rhombohedral C8 Pb1 Si7 [R3m]
functional: mTASK
harmonic mean of the directional hole effective masses: 0.574 mₑ

RbKNa4H6 [C2/m]
functional: r²SCAN+D4
remark: doubtful
harmonic mean of the directional hole effective masses: 1.743 mₑ

rhombohedral Cd1 Pb4 S1 Te4 [R-3m]
functional: HSE06
calculated lowest direct band-gap energy E_dir: 1.089 eV

cubic Cl1 Lu1 Se1 [F-43m]
functional: rSCAN
volume: 24.4 Å³ per atom

trigonal Al4 Ga2 P3 Sb3 [P3m1]
functional: PET-MAD-S 1.6 (machine-learned potential)
bulk modulus K: 62 GPa

rhombohedral Hg1 Mg1 S4 Zn2 [R3m], -2.4% biaxial strain in the (0001) plane
functional: r2SCAN
calculated lowest direct band-gap energy E_dir: 1.299 eV

tetragonal Mn3 Si4 [I4/mmm]
functional: PET-OMat-S (machine-learned potential)
remark: without LO-TO splitting
maximum zone-center phonon frequency (no LO-TO splitting): 481 1/cm

BeZn4S5 [I-4m2], -1.2% biaxial strain in the (001) plane
functional: HSE06
volume: 18.5 Å³ per atom

monoclinic In1 S1 Si1 Te2 [C2], at 2 GPa
functional: r²SCAN+D3(BJ)-ATM
volume: 26.7 Å³ per atom

orthorhombic Pb4 S3 Te1 [Cmmm]
functional: optB88-vdW
calculated band gap: 0.23 eV

rhombohedral Mn1 O3 Pb1 [R-3]
functional: DD-RSH-CAM
calculated lowest direct band-gap energy E_dir: 3.699 eV
maximum site-projected spin moment: 2.954 μB

orthorhombic C4 V3 Zr1 [Pmm2], on the lattice of TiV3C4
functional: optB86b-vdW
D(E) averaged from about 0.2 eV below to about 0.2 eV above EF: 0.512 states/eV per atom

cubic Al1 Cu6 Mg1 [Fm-3m], on the lattice of Pt6MgAl
functional: HISS+SOC
D(E) averaged from about 0.2 eV below to about 0.2 eV above EF: 0.244 states/eV per atom

hexagonal N6 Nb1 Ta4 V1 [P-6]
functional: PBEsol
bulk modulus K: 314 GPa

Ni2Cu2Al [I4/mmm], -2% biaxial strain in the (001) plane
functional: r2SCAN
length of lattice vector a: 2.740 Å
lattice parameter c: 15.04 Å
mass per unit volume: 7.982 g cm⁻³
average nearest-neighbor distance: 2.441 Å
minimum first-shell distance around Al: 2.432 Å
maximum first-shell bond length around aluminum: 2.432 Å

LaIrZn [P-6m2], +0.8% uniaxial strain along [1-100]
functional: HSEsol
calculated band gap: 0.00 eV